[PBE] LuFeAl in Amm2: lattice constant a = 8.571 Å, lattice constant b = 5.316 Å, lattice constant c = 9.081 Å
[LDA] cubic CaVO3, under an applied pressure of 6 GPa: volume = 10.1 Å³ per atom
[LDA] SrCaZrTiO6 in P-42c: lattice constant a = 5.464 Å, lattice constant c = 8.045 Å, density = 5.017 g/cm³, mean distance to the nearest neighbour = 2.064 Å, shortest distance from O to its first shell of neighbours = 1.930 Å, longest distance from O to its first shell of neighbours = 2.061 Å
[r2SCAN] ordered AlW0.5Mo0.5 in C2/m, biaxially strained by +2% in the (001) plane: density of states within about 0.2 eV of the Fermi level = 0.473 states/eV per atom, mean Fermi velocity = 6.551 10⁵ m/s, energy relative to the unstrained cell = 13.93 meV/atom, mean in-plane stress, positive in tension = 7.224 GPa